First-principles data

We ran PBEsol on the band of the bend of NH bonded to three Al (the lower in wavenumber of 2 such; one mode per cell) at the reacting site before the step N-H* + Hf(NEtMe)4 → N-Hf(NEtMe)3* + HNEtMe on AlN(10-10) with all Al on-top sites singly occupied by NH2 and all N on-top sites by H (slab model with a cell area of 0.9 nm²) and found that its ω_harm is 936 cm-1.